Computed values

Q: What does r2SCAN+rVV10 give for a free-standing (100) film of 6 cation layers cut from polar orthorhombic (Pca21) ZrO2 (polar axis c, 1×2 cell, bare, doped with 2 N for O and 1 O vacancy per 51 Å² cell, dopants in the middle layers) (remark: not checked against measurements; the doped film is only metastable)?
A: The mean number of cations bound to N is 4, the mean nitrogen bond length ⟨d⟩ is 2.140 Å, the mean Bader charge q_B of nitrogen is -1.67 e, the d_min(N–N) is 2.77 Å, the minimum distance r_min from N to the O vacancy site is 3.79 Å and the mean per-bond change in bond vector at large distances from the dopants is 0.12 Å.